* amorphous Al0.8Mg0.2O1.4 on GaN: r2SCAN with hybrid band edges (remark: a learned potential made the glass; this method failed a lab check: barrier for electrons) electron barrier 2.438 eV
* amorphous Y2O3 on Si: r2SCAN with hybrid band edges (remark: a learned potential made the glass; this method failed its lab check) electron barrier 1.638 eV, hole barrier 2.708 eV [expt.: the interface of Si with Y2O3: conduction band offset 3.3 eV (in size, film, XPS), valence band offset 1.6 eV (Si's edge is the higher, film, XPS)]
* I41/amd Mo2N(001) on Fmmm Cs2P3(001): r2SCAN+rVV10 with HSE06 band edges (remark: this method failed a lab check: a barrier's change between two metals on one substrate) electron barrier 1.31 eV, hole barrier 0.08 eV
* Ir on BeTe(001): r2SCAN with HSE06 band edges (remark: this method failed a lab check: a barrier's change between two contacts on one III–V crystal; this method failed a lab check: a barrier's change between two nitrides or other such compounds on Si or Ge) electron barrier 2.18 eV, hole barrier 0.23 eV